## hexagonal KSrSiO₃F (P6̄m2, hexagonal)
LDA results
remark: doubtful
mh* (harmonic average over directions): 1.310 m_e

## tetragonal aluminum lanthanum silicide Al₂LaSi₂ (P4/mmm, tetragonal)
vdW-DF2 results
theoretical E_gap: 0.00 eV

## tetragonal neptunium carbide NpC₆ (P4/mmm, tetragonal)
GGA-PBEsol results
remark: not the ground state
mean density of states in a window of roughly ±0.4 eV centred on EF: 0.897 states/eV per atom
maximum local spin moment: 3.427 μB

## monoclinic Nb₈Ni₃Pt intermetallic (C2/m, monoclinic)
MS-PBEl results
theoretical E_gap: 0.00 eV

## IrCo5 (P-62m), +3.6% shear strain between [1-100] and [0001]
HSE results
remark: doubtful: the cell isn't fully relaxed
theoretical E_gap: 0.00 eV

## monoclinic La₄IrRh₃Au₂ intermetallic (Cm, monoclinic), +2.25% uniaxial strain along [100]
HISS+SOC results
mean density of states in a window of roughly ±0.2 eV centred on EF: 0.458 states/eV per atom

## tetragonal AgLiCdSiSe₄ (I4̄, tetragonal)
HSE results
theoretical smallest valence-to-conduction band gap at the same k-point: 2.292 eV
mh* (harmonic average over directions): 0.900 m_e

## orthorhombic PtCoNi₂Al₄ intermetallic (Amm2, orthorhombic)
GGA-PBEsol results
average volume per atom: 12.3 Å³/atom

## As2O3 (P21/m)
r2SCAN+D3(BJ) results
As-site bond length averaged over the 3 nearest neighbours: 1.804 Å

## tetragonal yttrium scandium antimonide YScSb (P4/nmm, tetragonal)
GGA-PBEsol results
mean density of states in a window of roughly ±0.2 eV centred on EF: 0.867 states/eV per atom
shear modulus (VRH average): 44.68 GPa
E_Hill: 112.1 GPa
c11: 118.4 GPa
c12: 61.11 GPa
c13: 42.34 GPa

## orthorhombic V₃Ni₂GeSi₄ (Amm2, orthorhombic)
r²SCAN results
ΔHf: -0.30 eV per atom

## tetragonal sodium gallium hydride Na₂GaH₅ (P4/mmm, tetragonal), on the lattice of Na2AlH5
AM05 results
mh* (harmonic average over directions): 0.763 m_e